Calculated properties

Crystal & Symmetry & Functional & Electronic DOS in a window of about ±0.2 eV centered on the Fermi energy [states/eV per atom] \\
\hline
PdRhLaP$_2$ & #129 & OFR2 & 0.394 \\